{"compound": "yttrium gallium tin nitride (Y4GaSnN)", "space_group": "Cmcm", "method": "r2SCAN", "imaginary part of the dielectric constant due to interband transitions at 0.5 eV": 21, "imaginary part of the dielectric constant due to interband transitions at 0.75 eV": 27, "imaginary part of the dielectric constant due to interband transitions at 1 eV": 26, "imaginary part of the dielectric constant due to interband transitions at 1.25 eV": 23, "imaginary part of the dielectric constant due to interband transitions at 1.5 eV": 24, "imaginary part of the dielectric constant due to interband transitions at 2 eV": 14}
{"compound": "Sb3As", "space_group": "R-3m", "method": "r2SCAN+rVV10", "imaginary part of the dielectric constant due to interband transitions at 3 eV": 2.2, "imaginary part of the dielectric constant due to interband transitions at 5 eV": 0.86}
{"compound": "Ir2HfIn intermetallic", "space_group": "I4/mmm", "method": "r2SCAN", "imaginary part of the dielectric constant due to interband transitions at 0.5 eV": 2.0, "imaginary part of the dielectric constant due to interband transitions at 0.75 eV": 4.9, "imaginary part of the dielectric constant due to interband transitions at 1 eV": 9.9, "imaginary part of the dielectric constant due to interband transitions at 1.25 eV": 11, "imaginary part of the dielectric constant due to interband transitions at 1.5 eV": 11, "imaginary part of the dielectric constant due to interband transitions at 2 eV": 14}
{"compound": "Pt2Cu3Ga intermetallic", "space_group": "Pmm2", "method": "r2SCAN", "imaginary part of the dielectric constant due to interband transitions at 0.5 eV": 42, "imaginary part of the dielectric constant due to interband transitions at 0.75 eV": 36, "imaginary part of the dielectric constant due to interband transitions at 1 eV": 30, "imaginary part of the dielectric constant due to interband transitions at 1.25 eV": 24, "imaginary part of the dielectric constant due to interband transitions at 1.5 eV": 20, "imaginary part of the dielectric constant due to interband transitions at 2 eV": 22}